Computed values

Compound, System, Method, Remark, Highest harmonic vibrational frequency of H [cm^-1], Bader charge of H [e]
single H substituting for one O in amorphous In–Ga oxide of composition In:Ga = 1:2, "total charge -1, r(Ga–H) = 1.52 Å, r(H···O) = 2.35 Å to the nearest O", r²SCAN, a learned potential made the glass; this method's wavenumbers just missed their lab check, 2089, -0.36
H interstitial in amorphous InGaZnO4 (cooling rate 3 K/ps), "charge: -1, H–Zn bond: 1.79 Å, H–In bond: 1.86 Å, nearest O to H: 2.46 Å", r²SCAN, a learned potential made the glass; this method's wavenumbers just missed their lab check, 1366, -0.42